Computed values

- Ru(acac)2(CO)2 adsorbed on Ru(10-15) precovered with 1.2 acac per nm², 1.69 nm² cell, acac: acetylacetonate: rev-vdW-DF2 shortest Ru(adsorbate)–Ru(surface) bond length 3.10 angstrom, nearest surface Ru distance from adsorbate C 2.02 angstrom, nearest surface Ru distance from adsorbate O 2.09 angstrom, maximum C-C bond length within the adsorbate 1.52 angstrom, length of the longest Ru-O bond within the adsorbed species 2.36 angstrom, length of the longest C-O bond within the adsorbed species 1.37 angstrom